Simulation summary

According to PET-OMat-S (machine-learned potential), NbCr5Mo6 (Immm) has a lowest q = 0 optical phonon frequency ν_opt (minus sign if imaginary) of 135.8 cm^-1. According to MACE-MPA-0 (machine-learned potential), Ca2RuAgO6 (R3) has a lowest q = 0 optical phonon frequency ν_opt (minus sign if imaginary) of 62.46 cm^-1.